First-principles data

| crystal | symmetry | method | largest atomic moment [μB] | magnetisation [T] | size of the spin polarisation at Fermi level [%] | lead of parallel spins over the best other order [meV per magnetic atom] |
|---|---|---|---|---|---|---|
| ScSe | P-6m2 | r²SCAN | 0.46 | 0.25 | 18 | 41.6 |